Simulation summary

With optB88-vdW//rev-vdW-DF2, we obtain for CH₃CH₂OH(a) → CH₃CHOH(a) + H(a) on the Ru(0001) surface with a preadsorbed chlorine density of 5.9 atoms/nm² (slab area 1.02 × 10⁻¹⁴ cm² per cell) (remark: the same calculation in rev-vdW-DF2 missed its lab check on clean surfaces' barriers; any barrier to entering the layer is left out) a transition-state energy referenced to the vapor-phase reactant of -0.08 eV. Calculations on the surface reaction CH₃CH₂I_ads → C₂H₅_ads + I_ads on Mo(110) with 4.5 × 10¹⁴ cm⁻² of preadsorbed N(CH₃)₂ (slab area 1.12 × 10⁻¹⁴ cm² per cell) with r2SCAN+rVV10//rev-vdW-DF2 (remark: the same calculation in rev-vdW-DF2 missed its lab check on clean surfaces' barriers; the layer rearranges into a higher form than its reference, and a lower one may exist; the barrier may be too low, as DFT didn't follow the whole path; any barrier to entering the layer is left out; the top lies below the separated reactants or products) yield a transition-state energy referenced to the vapor-phase reactant of -0.76 eV. Calculations on the surface reaction HCHO_ads → CH₂_ads + O_ads on Rh(111) with 3.0 × 10¹⁴ cm⁻² of preadsorbed PF₃ (slab area 1.01 × 10⁻¹⁴ cm² per cell) with r2SCAN+rVV10//rev-vdW-DF2 (remark: the same calculation in rev-vdW-DF2 missed its lab check on clean surfaces' barriers; any barrier to entering the layer is left out; the slab's lower magnetic state isn't used) yield a transition-state energy referenced to the vapor-phase reactant of -0.30 eV. With RPBE//rev-vdW-DF2, we obtain for the reaction Ni(acac)2* → Ni(CH3C(O)CHC(CH2)O)(acac)* + H* on Ni/Si-terminated NiSi(111) precovered with 1.3 acac per nm² (1.54 nm² cell, acac: acetylacetonate) a transition-state energy referenced to the vapor-phase reactant of 2.21 eV. With RPBE//rev-vdW-DF2, we obtain for the reaction Ir(CH2CHCHCH2)(Cp)* → Ir(cyclo[CCHCHCHCH])(CH2CHCHCH2)* + H* on Ir(211) precovered with 7.7 O per nm² (slab area 1.82 × 10⁻¹⁴ cm² per cell) a transition-state energy referenced to the vapor-phase reactant of 2.03 eV and a transition-state energy relative to that on the clean surface, both referenced to the gas phase of 3.52 eV.